{"formula": "alpha-cristobalite SiO₂ (101) surface carrying 4.9 × 10¹⁴ single silanols/cm²", "case": "band of the Si-O stretch of OH bonded to Si (mixed with the bend of OH bonded to Si; motion of the slab's own bonds; 9 modes per cell) at the reacting site before the step O-SiMe3* + AlCl3 → O-AlCl2* + SiMe3Cl (earlier: SiMe3(NMe2) binds at O-H and loses NMe2 as HNMe2), slab model with a cell area of 1.6 nm²", "xc": "DFT-PBEsol", "remark": "such values missed their lab check in r2SCAN+rVV10", "harmonic vibrational frequency (intensity-weighted average) [cm-1]": 908}
{"formula": "dimerized Si(100) slab (2×1 reconstruction, one terminal H per dimer atom)", "case": "band of the C-C stretch of CH2 bonded to C and Si (mixed with the rock of CH3 bonded to C; C-C stretch of CH3 bonded to C; one mode per cell) at the reacting site after the step Si-H* + Si(nPr)(OMe)3 → Si-Si(nPr)(OMe)2* + MeOH, slab model with a cell area of 1.2 nm²", "xc": "r2SCAN+rVV10", "remark": "the product may have lower forms", "harmonic vibrational wavenumber ν̃ [cm-1]": 908, "ω_harm (D in place of H) [cm-1]": 715}
{"formula": "β-Si3N4(0001) with 6.0 NH2 and 6.0 NH per nm²", "case": "band of the antisymmetric N-H stretch of weakly hydrogen-bonded NH2 bonded to Si (5 modes per cell) at the reacting site before the step Ru(dmbd)(CO)3 → Ru(dmbd)(CO)2* + CO (dmbd = 2,3-dimethylbutadiene), 1.5 nm² cell", "xc": "rev-vdW-DF2", "remark": "such values missed their lab check in r2SCAN+rVV10", "harmonic vibrational frequency (intensity-weighted average) [cm-1]": 3491}